tetragonal MgZrN₂ (I4₁/amd, #141); DD-r²SCANH with spin-orbit coupling; bandgap difference (lowest direct − fundamental, DD-r2SCANH): 0.00 eV
orthorhombic Mg₃NiRh₂ (Cmmm, #65); DFT-PBEsol; V/N: 14.3 Å^3/atom
cubic Mg₃NiO₄ (Pm3̄m, #221), start: r²SCAN; DFT (r²SCAN); band gap of the r2SCAN starting point for G0W0: 2.85 eV
Fe6Si2B (P-62m); Meep, on r²SCAN; wire-grid polarizer extinction ratio at 193 nm: 25.8 dB; wire-grid transmission for the passed polarisation at 193 nm: 29 %
trigonal InAl₂As₃ (P3m1, #156); r²SCANh, of the electrons alone, at long wavelengths; double refraction: 0.017; refractive index: 2.963
tetragonal Mn₂TiO₄ (P4₃22, #95); HSE06, on the structure from r²SCAN+U; electronic part of the relative permittivity (ε_el): 4.57
monoclinic MgZn₃O₄ (Cm, #8), temperature: 300, grain: 20, mass of: Mg, mass: 65.4; Boltzmann equation in r²SCAN, with Mg's mass set to 65.4; share of κ_lat due to interband phonon tunnelling at room temperature (r2SCAN, Boltzmann equation, mass substitution on one element): 1.00 %; 4-phonon to total scattering rate ratio τ_4ph⁻¹/τ_tot⁻¹ for heat-carrying modes with one element's mass rescaled (phonon BTE, r2SCAN, 300 K): 10.0 %; phonon mean free path at 50% cumulative lattice thermal conductivity at room temperature (BTE, r2SCAN, one element's mass changed): 110.3 nm; lattice thermal conductivity along the a axis at room temperature from the Boltzmann transport equation in r2SCAN with the atomic mass of one element changed: 38.86 W/(m K); κ_L along b at room temperature (r2SCAN, phonon BTE, modified mass for one element): 41.21 W/(m K); κ_L along c at room temperature (r2SCAN BTE, mass of one atomic species changed): 36.98 W/(m K)
monoclinic Ag₂CdSiTeS₃ (Cm, #8); hybrid DFT (HSE06); calculated direct gap E_g^dir: 1.71 eV
rhombohedral NaLuO₂ (R3̄m, #166); hybrid DFT (HSE06); lattice thermal conductivity κ_a at room temperature (Boltzmann transport, HSE06 hybrid functional): 12.72 W/(m K); lattice thermal conductivity κ_b at room temperature from HSE06 BTE calculations: 12.72 W/(m K); lattice thermal conductivity along the c axis at room temperature (BTE, HSE06): 4.36 W/(m K); phonon MFP at 50% of cumulative κ_L at room temperature from the HSE06 Boltzmann transport equation: 32.4 nm; isotopically pure mean κ_L at room temperature (HSE06, BTE): 9.93 W/(m K); proportion of heat-carrying phonon scattering due to 4-phonon interactions at room temperature (Peierls-Boltzmann equation, HSE06 hybrid functional): 8.6 %
rhombohedral PbLa₃O₆ (R3̄, #148); DFT (r2SCAN); BTE-calculated LTC along the a axis at room temperature using r2SCAN: 2.36 W/(m K); κ_L along b at room temperature (r2SCAN, phonon BTE): 2.36 W/(m K); lattice thermal conductivity along the c axis at room temperature (BTE, r2SCAN): 2.44 W/(m K); phonon MFP at 50% of cumulative κ_L at room temperature from the Boltzmann transport equation with r2SCAN: 42.1 nm; isotopically pure average lattice thermal conductivity at room temperature (r2SCAN, BTE): 2.39 W/(m K); 4ph scattering rate Γ_4ph normalised by the total rate for heat-carrying modes at room temperature (BTE with r2SCAN force constants): 12.7 %
tetragonal SnV₂O₆ (P4₂/mnm, #136); DFT (r2SCAN); modulus of elasticity in shear: 119 GPa; Young's modulus: 308 GPa
monoclinic Mg₂NiTa₂O₈ (C2/m, #12), temperature: 300, grain: 50; Boltzmann equation in r²SCAN; r2SCAN BTE mode-averaged phonon linewidth normalized by frequency at room temperature: 2.54 %; wave-like tunneling fraction of the lattice thermal conductivity at room temperature from the Boltzmann transport equation with r2SCAN: 4.45 %
monoclinic SrBiBS₄ (201) surface (C2/m, #12); r²SCAN+rVV10; E_surf: 0.35 J/m^2
monoclinic Cu₃Au₇ (C2/m, #12); r²SCAN, with independent particles; film extinction coefficient at 193 nm: 1.38; n_film(193 nm): 1.50
trigonal LiPrAg₂P₂ (P3̄m1, #164); r²SCAN+rVV10; theoretical density: 6.43 g/cm³; decomposition energy (negative if stable): 27 meV atom⁻¹
monoclinic SrGe₄O₉ (C2, #5); DD-r²SCANH with spin-orbit coupling; bandgap difference (lowest direct − fundamental, DD-r2SCANH): 0.00 eV